Calculations on AuPt2Y5 (space group I4/mcm, no. 140) with r2SCAN meta-GGA yield an Y-4d N(EF) per eV per Y atom of 1.02, a Pt-5d N(EF) per eV per Pt atom of 0.13 and an Au-5d N(EF) per eV per Au atom of 0.089.
With r2SCAN meta-GGA, we obtain for Al3Pd2Ce (space group P6/mmm, no. 191) a ħω_p of 4.02 eV, a vF,rms of 4.29 ×10⁵ m/s, a ρ·λ of 15.5 ×10⁻¹⁶ Ω m², a minimum plasma frequency of 3.73 eV, a plasma frequency along the direction where it is highest of 4.56 eV and a resistivity–mean free path product along the best axis of 14.8 ×10⁻¹⁶ Ω m².
Calculations on AuRhFe2 (space group P4/mmm, no. 123) with r2SCAN meta-GGA yield a net magnetization of 1.80 Bohr magnetons per atom.
Calculations on Er5Ga3 (space group P63/mcm) with r2SCAN meta-GGA yield an occupation n_5d per Er atom of 1.9, a band center ε_5d − EF of occupied Er states of -1.45 eV, an occupation n_4s per Ga atom of 1.2, a band center ε_4s − EF of occupied Ga states of -5.96 eV, an occupation n_4p per Ga atom of 2.6 and a band center ε_4p − EF of occupied Ga states of -1.32 eV.
With r2SCAN+rVV10, we obtain for Al2SbAs (space group I-42d, no. 122) a B/G ratio of 1.76, a longitudinal acoustic velocity of 5.38 km s⁻¹, a transverse sound velocity of 3.06 km s⁻¹, an average speed of sound of 3.40 km s⁻¹, a θD of 343 K and a minimum lattice contribution to the thermal conductivity of 0.73 W m-1 K-1.
Calculations on Sc4Ru2PdZn (space group R-3m) with r2SCAN meta-GGA yield an occupation n_3d per Sc atom of 1.9, a band center ε_3d − EF of occupied Sc states of -2.08 eV, an occupation n_4d per Ru atom of 7.6, a band center ε_4d − EF of occupied Ru states of -2.00 eV, an occupation n_4d per Pd atom of 9.2 and a band center ε_4d − EF of occupied Pd states of -3.91 eV.
Calculations on BOS (space group P1, no. 1) with r2SCAN+rVV10 yield a C44 of 16.6 GPa, a C55 of 12.4 GPa, a C66 of 10.6 GPa, a C14 of 5.9 GPa, a C15 of -2.3 GPa and a C16 of -3.3 GPa.
Calculations on Ni5Co (space group P-6m2, no. 187) with r2SCAN meta-GGA yield a perceptual lightness L* of 87, an a* value of -2, a CIELAB b* of 2 and a C*ab of 3.